Simulation summary

formula & symmetry & system & theory & remark & result \\
\hline
single interstitial Ag atom in a-In$_{2}$O$_{3}$ & - & Fermi level at the middle of the band gap & DD-PBE0 on r2SCAN geometries & not checked against measurements; a learned potential made the glass & q of the most stable charge state 2 e \\
aluminium antimonide & F$\bar{4}$3m & substitutional Cd on the Al site at the Al-core 90° Shockley partial, Burgers vector 1/6⟨112⟩, line along ⟨110⟩, glide plane (111), core structure: glide set, with the double-period reconstruction, one defect per 17.5 Å of line & HSE06 on r2SCAN geometries & not checked against measurements & lowest-formation-energy charge state in the dislocation core, E$_{F}$ at midgap -1 e; most stable charge state in the bulk with the Fermi level at mid-gap -1 e \\
GaAs & F-43m & O on As's site at the As core of the Frank partial of vacancy type, Burgers vector 1/3⟨111⟩, line along ⟨110⟩, fault plane (111), lowest core structure found, one defect per 16.0 Å of line & HSE06 on r2SCAN geometries & not checked against measurements & lowest-formation-energy charge state in the dislocation core, E$_{F}$ at midgap 1 e; most stable charge state in the bulk with the Fermi level at mid-gap 1 e; bulk defect level (+1/-1) above E$_{v}$ 0.97 eV \\
single interstitial Pt atom in a-Si$_{2}$N$_{2}$O & - & Fermi level at the middle of the band gap & r2SCAN meta-GGA & not checked against measurements; a learned potential made the glass; the guest binds to a flaw of the glass in some cells & q of the most stable charge state 0.00 e \\
single interstitial Ni atom in a-ZnSnO$_{3}$ & - & Fermi level at the middle of the band gap & HSE06 on r2SCAN geometries & not checked against measurements; a learned potential made the glass & q of the most stable charge state 2 e \\
interstitial In solute atom in hydrogenated amorphous silicon carbonitride SiCN:H (21% H) & - & Fermi level at the middle of the band gap & r2SCAN meta-GGA & not checked against measurements; the glass is a bond-switching model; the cell was lower at charge 0, which isn't counted; the guest binds to a flaw of the glass in some cells & q of the most stable charge state 1 e \\
interstitial Sr atom in hydrogenated amorphous silicon containing 10 at.% hydrogen & - & Fermi level at the middle of the band gap & r2SCAN+rVV10 on r2SCAN geometries & not checked against measurements; a learned potential made the glass; no lower charge was tried & q of the most stable charge state 0.00 e \\
GaP & F-43m & As on Ga's site at the P core of the Lomer edge dislocation, Burgers vector 1/2⟨110⟩, line along ⟨110⟩, glide plane (001), core structure: 5/7 ring, one defect per 15.4 Å of line & HSE06 on r2SCAN geometries & not checked against measurements; the crystal between the cell's cores is strongly sheared & lowest-formation-energy charge state in the dislocation core, E$_{F}$ at midgap 0.00 e; most stable charge state in the bulk with the Fermi level at mid-gap 1 e; +1/0 charge-state transition energy at the dislocation core, referenced to the bulk valence band edge 0.64 eV; 0/-1 charge-state transition energy at the dislocation core, referenced to the bulk valence band edge 1.35 eV; bulk defect level (+2/+1) above E$_{v}$ 0.80 eV; bulk defect level (+1/0) above E$_{v}$ 1.19 eV \\
germanium & Fd$\bar{3}$m & As_Ge at the 90° Shockley partial, Burgers vector 1/6⟨112⟩, line along ⟨110⟩, glide plane (111), core structure: glide set, with the single-period reconstruction, one defect per 16.1 Å of line & HSE06 on r2SCAN geometries & not checked against measurements; an electronic state is unsure & lowest-formation-energy charge state in the dislocation core, E$_{F}$ at midgap -1 e; most stable charge state in the bulk with the Fermi level at mid-gap 1 e; +1/-1 charge-state transition energy at the dislocation core, referenced to the bulk valence band edge 0.28 eV \\
single interstitial Zn atom in a-Nb$_{2}$O$_{5}$ & - & Fermi level at the middle of the band gap & HSE06 on r2SCAN geometries & not checked against measurements; a learned potential made the glass & q of the most stable charge state 2 e \\
indium monophosphide & F$\bar{4}$3m & hydrogen interstitial at the In-core Lomer edge dislocation, Burgers vector 1/2⟨110⟩, line along ⟨110⟩, glide plane (001), core structure: 5/7 ring, one defect per 16.7 Å of line & HSE06 on r2SCAN geometries & not checked against measurements; the crystal between the cell's cores is strongly sheared & lowest-formation-energy charge state in the dislocation core, E$_{F}$ at midgap 1 e; most stable charge state in the bulk with the Fermi level at mid-gap 1 e; bulk defect level (+1/-1) above E$_{v}$ 1.33 eV \\
single interstitial Y atom in a-LaAlO$_{3}$ & - & Fermi level at the middle of the band gap & DD-PBE0 on r2SCAN geometries & not checked against measurements; a learned potential made the glass & q of the most stable charge state 3 e \\
elemental silicon & Fd$\bar{3}$m & K_i at the core of the vacancy-type Frank partial dislocation, Burgers vector 1/3⟨111⟩, line along ⟨110⟩, fault plane (111), core structure: 5/7 ring, with every atom fourfold, one defect per 15.4 Å of line & HSE06 on r2SCAN geometries & not checked against measurements & lowest-formation-energy charge state in the dislocation core, E$_{F}$ at midgap 1 e; most stable charge state in the bulk with the Fermi level at mid-gap 1 e; bulk defect level (+1/-1) above E$_{v}$ 0.87 eV \\